Computed values

Crystal	Space group	System	Theory	Result
RhIn5	Pmma, no. 51	thallium at the indium position (Tl(In)) (site 2 of 4), 1 out of 20	r2SCAN+SOC	density of states within about 0.4 eV of the Fermi level 0.341 states/eV per atom
ordered TiVGe0.5Si0.5	P4mm, no. 99	-	MS1	density of states within about 0.4 eV of the Fermi level 0.563 states/eV per atom
Ni3RuCo4Si3Ge	Pm, no. 6	-	HSE	density of states within about 0.4 eV of the Fermi level 0.265 states/eV per atom; spin polarisation near the Fermi level -5.97 %; largest spin moment on one atom 1.908 μB
Y6SiTe3S2	C2/m, no. 12	-	SG4	density of states within about 0.4 eV of the Fermi level 0.381 states/eV per atom